Calculated properties

| crystal | system | theory | remark | energy change on adsorption of the intact molecule (negative if bound) [eV] |
|---|---|---|---|---|
| bare W(110) slab | tetrakis(ethylmethylamido)hafnium adsorbed on a full inhibitor layer of pyridine (bound by pyridine → C5H4N* + ½ H2; 4.7 per nm²), 1.48 nm² cell | r²SCAN+rVV10 | not checked against measurements | -0.75 |
| amorphous SiO2 with 4.1 OH per 100 Å² of surface | methoxo(methyl)bis(methylcyclopentadienyl)hafnium adsorbed on a full inhibitor layer of acetic acid (bound by AcOH + OH* → C2H3O2* + H2O; 3.4 per nm²), less one molecule per cell,, 1.45 nm² cell | rev-vdW-DF2//r²SCAN+rVV10 | not checked against measurements; one patch of a glass that a learned potential made; the slab has a lower form | -0.98 |